Calculated properties

- MnRhIr4 [C2/m]: r2SCAN modulus of elasticity in shear 179 GPa, Young modulus 449 GPa, Poisson's ratio σ 0.25, density 18.4 g cm⁻³, B 300 GPa, universal anisotropy index A^U 0.30